Calculated properties

r²SCAN predicts that AgBiO2 (space group C2/m) has a mean Ag–neighbor distance (2 nearest neighbors) of 2.058 Å.

PET-OMAD-S (machine-learned potential) predicts that BaSrAg2P2 (space group P-3m1) has a K_0 of 56 GPa.

LDA predicts that BaPdSn2 (space group R-3m) has a lowest optical phonon frequency at Γ (imaginary shown as negative) of 80.94 cm⁻¹.

PBEsol predicts that Mg2Sc6O (space group Fm-3m) has a volume per atom of 20.3 A^3/atom.